We ran HISS on F occupying the oxygen site in underdense a-InGaZnO4 (ρ = 5.53 g cm⁻³) (remark: a learned potential made the glass; not checked against measurements; a lower hop is often missed; one hop doesn't show how mobile it is; the sites that gave a value needn't be typical) and found that its standard deviation over sites of the lowest single-hop barrier for F migration, charge +1 is 0.67 eV.
We ran PBEsol on r2SCAN geometries on an interstitial Li atom (Li_i) in Ti2AlN (No. 194) (remark: not checked against measurements) and found that its E_sol(Li) vs. bulk Li is 1.94 eV.
We ran r2SCAN+rVV10 on the reaction SiH3* → SiH2* + H* (decomposition of an adsorbed fragment; the group's H moves to a surface N atom that is two bonds from its site, and its Si atom bonds to a surface In atom that is three or more bonds from its site) at two bonded surface atoms (In-H and N-SiH3) on otherwise unpassivated InN(10-10) surface (1.61 nm² slab cell) (remark: this method missed its lab check on barriers; other bonds change too; the product isn't quite the equation's) and found that its activation energy of the reverse reaction is 0.91 eV.
We ran r2SCAN on an O atom (bonded to 3 In; 2.70 Å from the defect) at interstitial H (charge +1; as a hydroxyl; nearest metals In at 2.6 Å, In at 2.8 Å, In at 2.9 Å, In at 2.9 Å and In at 3.1 Å) in a-InZnO (In:Zn = 5:1) (remark: not checked against measurements; a learned potential made the glass; without the cell's charged background, about 0.2 eV higher per unit of positive charge; with the core hole its sign may differ) and found that its initial-state O 1s core-level binding energy shift relative to the O average in the defect-free film is 0.33 eV and its initial-state ΔBE(O 1s) vs. the same atom without the defect is 0.15 eV.
When an interstitial H atom (H_i) in cubic gallium(III) antimonide (charge +1, C3v symmetry, local vibrational mode: the highest of 2, mainly a stretch of Sb-H) is calculated with r2SCAN (remark: rough, as the stretch pulls hard on its neighbours), the harm. freq. is 1782 cm-1, the harmonic vibrational frequency (64-site supercell, single k-point) is 1761 cm-1 and the wavenumber ν̃ in the harmonic approximation for ²H on the defect's H site is 1263 cm-1.
When a shorted capacitor of polar (Pca21) Hf0.5Zr0.5O2 (001) between Ta-ended TaN(111) electrodes (8 cation planes thick, ordered alloy, rock-salt TaN strained to fit the film, abrupt single-domain model, polarization counted from cubic fluorite, with 1/2 F added for each outermost cation at its top interface, polarized toward the top interface) is calculated with LDA on r2SCAN+rVV10 geometries (remark: the same calculation in HSE06 missed its lab check; an electrode reconstructed), the Schottky barrier for electrons Φ_Bn (P away from the contact) is 0.78 eV, the n-type SBH (polarization into the interface) is 0.69 eV, the hole barrier height for polarization directed away from the interface is 3.22 eV and the hole Schottky barrier height with polarization pointing toward the interface is 3.31 eV.
We ran HSE06 on r2SCAN geometries on an O atom (bonded to 2 In, 1 Ga and 1 Zn; 3.03 Å from the defect) at an O vacancy holding two H (charge +2; as one H on metal and a hydroxyl; the missing O was bonded to 1 In, 1 Ga and 2 Zn; nearest metals Zn at 2.0 Å, Zn at 2.0 Å, In at 2.2 Å, Ga at 2.4 Å and Zn at 3.4 Å) in In-Ga-Zn oxide (amorphous, 1:1:2 metal atomic ratio) (remark: such values missed their lab check; a learned potential made the glass; the sign means little, as η is near 1) and found that its ¹⁷O quadrupole coupling constant (C_Q) is 2.55 MHz.
We ran G0W0@ωB97X-D3(BJ)//ωB97X-D3(BJ) on gaseous Ta(NMe2)3 (name: tris(dimethylamido)tantalum) (remark: not checked against measurements) and found that its binding energy of occupied level 1, counted from the highest, with levels of like energy grouped is 4.9 eV, its binding energy of occupied level 2, counted from the highest, with levels of like energy grouped is 8.2 eV, its binding energy of occupied level 3, counted from the highest, with levels of like energy grouped is 8.8 eV, its binding energy of occupied level 4, counted from the highest, with levels of like energy grouped is 11.4 eV, its binding energy of occupied level 5, counted from the highest, with levels of like energy grouped is 12.0 eV and its binding energy of occupied level 6, counted from the highest, with levels of like energy grouped is 12.9 eV.
When vacancy-mediated migration of Ir in ruthenium monoaluminide (RuAl) (No. 221) (occupying the Al lattice site, associated with a missing Al atom) is calculated with r2SCAN (remark: in the lowest pair an atom of Ru has filled the Al vacancy and left its own site empty), the QTAIM charge of Ir in the ground-state configuration is -0.60 e, the magnetic moment of the iridium atom in the minimum-energy configuration is 0.18 μ_B, the relaxation volume in the lowest-energy state is -0.9 Å³, the shortest Ir-Ru distance in the lowest-energy state is 2.55 angstrom and the shortest Ir-Al distance in the lowest-energy state is 2.84 angstrom.
When a Ce substitutional on Mo (Ce_Mo) in 3R-moly disulfide (No. 160) is calculated with HSE06 (remark: not checked against measurements), the zero-phonon line for electron capture in charge state -1 is 0.98 eV, the structural relaxation energy after a defect of charge -1 captures an electron is 0.03 eV, the peak emission energy E_em for electron capture at charge -1 (if radiative) is 0.95 eV and the luminescence band width at room temperature for capture of an electron by the defect with charge -1 is 0.09 eV.
We ran r2SCAN on a free-standing 0.38 nm thick (101) film of W2N (I41/amd) (6 atomic layers, both faces W-terminated and cut 0.94 Å above the next N/W layer) and found that its relaxed interlayer spacing d_1,2 (layers numbered from the top) is 0.686 angstrom, its relaxed d_2,3 (top layer = 1, negative for inverted layer order) is -0.292 angstrom and its relaxed interlayer spacing d_3,4 (layers numbered from the top) is 1.488 angstrom.
We ran HSE06 on r2SCAN+rVV10 geometries on a PtSSe (S-Pt-Se from the bottom) on ZrS2 bilayer in AbC BcA stacking (stacking written from the bottom layer up, anion sites capitalized, lattice mismatch fully accommodated by strain) (remark: not checked against measurements) and found that its calculated VBM–CBM gap is 1.60 eV.
We ran PBEsol on HSE06 geometries on a Sb substitutional on La (Sb_La) in hexagonal lanthanum sesquioxide (charge +1, spin 1/2, about C3v symmetry, nucleus: La with 7 O at 2.34 to 2.66 Å, 3.65 Å from the atom with the most spin, mean of 3 alike) (remark: this charge is never the stable one) and found that its spin density integrated over the atom's Voronoi cell is 0.003 electrons.
When the surface reaction N2O_ads → N2_ads + O_ads on Mo(110) with 2.7 × 10¹⁴ cm⁻² of preadsorbed CH2CHCH2 (simulation cell of 1.12 nm² in the surface plane) is calculated with r2SCAN+rVV10//rev-vdW-DF2 (remark: not checked against measurements; an adsorbed state may be short-lived; it may split as it lands), the ΔE_rxn (species adsorbed separately) is -3.29 eV.
When an ordered monolayer of the phosphonic acid C11H25O4P (R-PO(OH)2 → RPO3H* + ½ H2, R = 11-hydroxyundecyl) on bare Ir(111) surface (2-molecule cell, 4.49 molecules/nm²) is calculated with r2SCAN+rVV10 on rev-vdW-DF2 geometries (remark: not checked against measurements), the work function of the bare surface is 5.64 eV.
When the SiH3–Cl bond-breaking step SiH3Cl* → SiH3* + Cl* on Si-terminated NiSi2(111) with 7.8 CO nm⁻² preadsorbed (simulation cell of 1.15 nm² in the surface plane) is calculated with harmonic transition-state theory on r2SCAN+rVV10//rev-vdW-DF2 (remark: the same calculation in rev-vdW-DF2 missed its lab check on clean surfaces' barriers; the surface itself rearranges; the layer rearranges into a lower form than its reference; an adsorbed state may be short-lived; the layer has a lower arrangement that the search missed; counts from the reactant's rearranged layer; the top may be too high, as its layer is in a higher form than the reactant's; the layer is metastable), the log10 of the rate constant of the forward reaction in s⁻¹ at 200 °C is -2.2, the log10 of the rate constant of the forward reaction in s⁻¹ at 300 °C is 0.2 and the log10 of the rate constant of the forward reaction in s⁻¹ at 400 °C is 1.9.
We ran r2SCAN + Kubo-Greenwood on PBEsol geometries on Rh randomly substituted for Cu in copper dialuminide (CuAl2) (No. 140) (c = 2.9/100 per lattice site, or 9% relative to Cu sites only, static ions, directional average) and found that its ρ_0 is 9.1 μΩ·cm and its residual electrical resistivity normalized by defect concentration is 3.2 μΩ cm per % of sites.
When the W–O complex (W_Hf–O_i) in ordered Hf0.5Zr0.5O2 (No. 7) (polar orthorhombic phase, Hf and Zr in alternate (001) planes, charge +2, at a 3-fold site of O, C1 symmetry, local vibrational mode: the only one, mainly a stretch of O-O) is calculated with RPBE at r2SCAN's lattice (remark: its lab check passed, but had no case like this), the harm. freq. is 913 cm-1.
When the Ca–vacancy complex (Ca_Al–V_Al) in wurtzite aluminium nitride (μ_tot(q = -2) = 2 μB, μ_tot(q = -3) = 1 μB, q = -2 in a metastable atomic configuration) is calculated with DD-r2SCAN (remark: the pair isn't bound at some charges; the carrier changes its orbital on the way; such barriers missed their lab check, and real ones can be far lower), the electron capture barrier from Marcus theory (initial charge state -2) is 2.18 eV and the Marcus barrier for hole capture in charge state -3 is 1.74 eV.
We ran DD-RSH-CAM on an Y substitutional on Ga (Y_Ga) in ordered Ga0.25Al0.75P (No. 215) (chemically ordered alloy) and found that its nearest-neighbour Y–P distance, charge state 0 is 2.64 angstrom and its yttrium displacement from the lattice site in the 0 charge state is 0.03 angstrom.
When Ca migration by the vacancy mechanism in MoP (P-6m2) (on Mo's site, paired with a vacancy of Mo, rich limits set by the pure elements or spontaneous vacancies, ignoring other compounds) is calculated with RPBE on r2SCAN geometries (remark: the same calculation in r2SCAN missed its lab check; a structure wasn't relaxed in its final electronic state; diffusion in real samples may be far faster), the activation energy of diffusion with equilibrium vacancies, Mo-rich is 5.56 eV and the activation energy of diffusion with equilibrium vacancies, P-rich is 4.31 eV.
We ran HSE06 on an Ir substitutional on Zn (Ir_Zn) in ordered ZnSe0.25S0.75 (No. 215) (atomically ordered alloy, each species in equilibrium with its pure elemental phase) (remark: a hybrid suits this metal reservoir poorly; not checked against measurements) and found that its formation energy in the -2 charge state with the Fermi level at the valence band maximum is 8.72 eV.
We ran r2SCAN on r2SCAN+rVV10 geometries on a Hf atom (in C11H24HfN3; bonded to 3 N and 5 C, and to O of the surface) of reacted HfCp(NMe2)3 (turned into C11H24HfN3 (with H from the slab, on O)) on Ge(100)-(2×1) slab with one OH at the same end of every dimer in a row and one H at the opposite end (adsorbed at an areal density of 0.78/nm²) (remark: other products may be lower) and found that its Bader charge on Hf in the ground state is 2.38 e, its Hf Bader charge (core-hole state, incl. hole charge) is 2.36 e and its extra electrons in the adsorbate's Bader volumes with the core hole relative to the ground state (overestimate of charge transfer) is 0.26.
When the etch reaction Fe(s) + 2 HCl(g) + PMe3(g) → FeCl2(PMe3)(g) + H2(g) of bulk iron (Im-3m) is calculated with RPBE//r2SCAN+rVV10 (remark: only r2SCAN+rVV10 has a lab check's verdict), the overall energy of reaction per atom etched is -0.62 eV.
When the ligand transfer O* + NbCl5 → O-NbCl4* + Cl*, which hands Cl to a top Al atom (originally bonded to 3 O) on amorphous Al2O3 with an unpassivated surface (lateral cell area of 1.11 nm²) is calculated with HSE06-D3(BJ)//r2SCAN+rVV10 (remark: not checked against measurements; one patch of a glass that a learned potential made), the reaction energy referenced to the separated reactants is -2.55 eV.
We ran r2SCAN+rVV10 on the reaction PH3(g) → PH2* + H* (dissociative adsorption; PH2 goes to the Ga atom and H to the N atom) at two bonded surface atoms (bare Ga and bare N) on clean GaN(10-10) surface (1.32 nm² slab cell) (remark: not checked against measurements) and found that its adsorption energy before reaction (negative if bound) is -1.04 eV and its energy of reaction, from isolated reactants to product is -2.38 eV.
We ran r2SCAN with HSE06 band edges on an interstitial Ta atom (Ta_i) in rhombohedral barium metatitanate (remark: a lower state may be missing; a further charge may be stable) and found that its minimum stable charge state is 3 e.
We ran RPBE on rescaled rev-vdW-DF2 geometries on Nb in place of one Ru atom in the top plane of the Ru(0001) surface (remark: the same calculation in rev-vdW-DF2 missed its lab check on pure metals) and found that its ΔE_sub (Nb from Nb(s), Ru to Ru(s)) is -0.85 eV and its E_seg (vs. equivalent site 4.2 Å deep, negative when this site is preferred) is -0.36 eV.
When the Ga–Sn complex (Ga_Si–Sn_Si) in low quartz (silicon(IV) oxide) (charge 0, spin 1/2, about C1 symmetry, nucleus: Si with 4 O at 1.60 to 1.62 Å, 3.79 Å from the atom with the most spin) is calculated with HSE06, the spin density integrated over the atom's Voronoi cell is 0.000 electrons and the d contribution to the site's PAW-sphere spin magnetisation is 0.001 electrons.
When an O vacancy near the interface of SiO2 on Si3N4 (model 2) (0.6 Å into the amorphous SiO2 from interface 1, at a site bonded to 2 Si, Fermi level at the VBM of amorphous Si3N4, against O2 molecules) is calculated with HSE06 (remark: one site in one model; not checked against measurements), the formation energy for a defect charge of +2 is 4.10 eV, the formation energy for a defect charge of +1 is 4.93 eV, the formation energy for a defect charge of 0 is 5.57 eV, the formation energy for a defect charge of -1 is 8.98 eV and the formation energy for a defect charge of -2 is 13.63 eV.
When an F atom (bonded to Ti of the surface) of adsorbed atomic F on TiN(111) with NH adsorbed at 100% of the lattice positions that the next N atoms would occupy (adsorbed at an areal density of 1.08/nm²) is calculated with r2SCAN ΔSCF on r2SCAN+rVV10 geometries (remark: not checked against measurements; an idealized termination; a bond of the surface opens), the F 1s BE shift, initial-state part (adsorbate-free surface WF added, reference: F bonded to H in gas-phase HF) is -1.62 eV.
When one HF molecule in amorphous organosilicate dielectric (SiCOH) with a CH2 bridge fraction of 0.25 (model composition Si32C16O48H32) (at one cell's bottleneck, in a ring of 8 Si, 2 C and 6 O atoms, centred 2.17 Å from the nearest atom of the undisturbed glass, closest contact H to O 1.57 Å) is calculated with r2SCAN+rVV10 (remark: the glass is a bond-switching model), the hop distance over the barrier is 4.1 angstrom, the maximum displacement of any glass atom between the initial and final states of the hop is 0.1 angstrom, the E_TS − E(shallower site) for that single hop at coarser settings is 0.47 eV and the diffusion barrier of that individual hop from its more stable site, with coarser settings is 0.47 eV.